Computed values

When hexagonal Ga3Mo6N4 [P-6m2] is calculated with r2SCAN, the modulus of rigidity is 127 GPa and the modulus of elasticity is 325 GPa.
When La2Cu2Te3Se [P-1] is calculated with r2SCAN, the modulus of rigidity is 26 GPa and the modulus of elasticity is 65 GPa.
We ran r2SCAN+U on orthorhombic ScRhMo2O8 [Immm] and found that its modulus of rigidity is 96 GPa and its modulus of elasticity is 253 GPa.
We ran r2SCAN on orthorhombic Pd2IrSbTe2 [Pnma] and found that its modulus of rigidity is 32 GPa and its modulus of elasticity is 88 GPa.
When rhombohedral K4Bi3SbO12 [R3] is calculated with r2SCAN, the modulus of rigidity is 36 GPa and the modulus of elasticity is 92 GPa.
We ran r2SCAN+rVV10 on triclinic Ag3SF [P1] and found that its modulus of rigidity is 12 GPa and its modulus of elasticity is 35 GPa.
We ran r2SCAN on triclinic K3Fe2Co10As36 [P1] and found that its modulus of rigidity is 97 GPa and its modulus of elasticity is 229 GPa.
When Pd4GaAl4 [P-4c2] is calculated with r2SCAN, the modulus of rigidity is 24 GPa and the modulus of elasticity is 68 GPa.
When cubic Zn2Ge3O8 [P4332] is calculated with r2SCAN, the modulus of rigidity is 66 GPa and the modulus of elasticity is 175 GPa.
We ran r2SCAN on orthorhombic LiBaPd [Pnma] and found that its modulus of rigidity is 13 GPa and its modulus of elasticity is 35 GPa.
We ran r2SCAN+D4 on PtAuSe4 [P2/m] and found that its modulus of rigidity is 29 GPa and its modulus of elasticity is 71 GPa.
We ran r2SCAN on orthorhombic NaO2 [Pnma] and found that its modulus of rigidity is 12 GPa and its modulus of elasticity is 31 GPa.